Calculations on the attack of aqueous HF$_2$⁻ on the SiGe cluster model Ge(SiH$_3$)$_2$(OH)-GeH$_3$ with cleavage of the Ge–Ge bond (direct mechanism with no adduct intermediate, 3 additional explicit waters, etchant concentration 1 mol/L) with r2SCAN-D4/SMD//B3LYP-D4 (remark: this method missed its lab check; the change with temperature is unreliable; ωB97M-V's barriers for Ge and SiGe are far above those from measured etch rates) yield a log10(k$_{Eyring}$/s⁻¹) per bond at 80 °C with 1 mol/L etchant of -7.3.